DFT results

- Ca2VNi2 (C2/m): GGA-PBEsol ⟨d⟩ from the V site to its 4 NNs 2.389 Å